Calculated properties

Q: What does r²SCAN+U give for Na5Co3F14 (space group P21/c)?
A: The formation energy is -2.58 eV per atom.

Task: estimate the r²SCAN result for Fe3Co2 (space group R-3m).
Answer: ε_2 at 0.5 eV excluding the intraband (Drude) term 21, ε_2 at 0.75 eV excluding the intraband (Drude) term 19, ε_2 at 1 eV excluding the intraband (Drude) term 18, ε_2 at 1.25 eV excluding the intraband (Drude) term 17, ε_2 at 1.5 eV excluding the intraband (Drude) term 18 and ε_2 at 2 eV excluding the intraband (Drude) term 15

Q: What does r²SCAN+rVV10 give for BaAgSe2 (space group P4/nmm, #129)?
A: The Ag 4d PDOS at E_F (states/eV/Ag atom) is 0.001, the Ba 5d PDOS at E_F (states/eV/Ba atom) is 0.039 and the Se 4p PDOS at E_F (states/eV/Se atom) is 0.21.

Task: estimate the r²SCAN result for K2MgNp3O12 (space group C2/m, #12).
Answer: atomic volume 17.5 Å^3/atom

Q: What does r²SCAN give for CaPtCuGe2 (space group I-4m2, #119)?
A: The Pt 5d orbital occupancy per atom is 9.1, the platinum 5d band centre (filled states only, Fermi level at zero) is -3.82 eV, the Cu 3d orbital occupancy per atom is 9.7, the copper 3d band centre (filled states only, Fermi level at zero) is -3.31 eV, the Ge 4s orbital occupancy per atom is 1.5 and the germanium 4s band centre (filled states only, Fermi level at zero) is -9.16 eV.

Task: estimate the r²SCAN result for SmRu4B4 (space group I41/acd).
Answer: ε_2 at 3 eV excluding the intraband (Drude) term 17 and ε_2 at 5 eV excluding the intraband (Drude) term 8.6

Task: estimate the r²SCAN result for LiPaZrS4 (space group Imma, #74).
Answer: Li–S nearest-neighbor distance 2.46 Å, Zr–S nearest-neighbor distance 2.61 Å and Pa–S nearest-neighbor distance 2.72 Å

Q: What does r²SCAN shifted to the HSE06 gap give for Ca2VO4Br (space group Pbcm)?
A: The static refractive index n(0) is 1.95, the ion-clamped dielectric constant is 3.79, the index of refraction n for 589 nm light is 1.99, the long-wavelength birefringence is 0.048, the optical anisotropy Δn (589 nm) is 0.052 and the ν_d is 29.

Q: What does r²SCAN give for Sr6ZnIr2O12 (space group C2/m, #12)?
A: The m_e* along b is 1.3 m0 and the m_e*[100] is 1.6 m0.

Task: estimate the r²SCAN result for Ca2Cu4AgGe3 (space group P-4m2, #115).
Answer: Cu–Ge nearest-neighbor distance 2.36 Å, Cu–Ag nearest-neighbor distance 2.51 Å and Ca–Ge nearest-neighbor distance 3.16 Å

Task: estimate the r²SCAN result for La2Co4Ge3Sb (space group P4mm, #99).
Answer: Sb 5p PDOS at E_F (states/eV/Sb atom) 0.20

Q: What does r²SCAN give for CaPt5Si2 (space group Immm)?
A: The atomic volume is 16.6 Å^3/atom.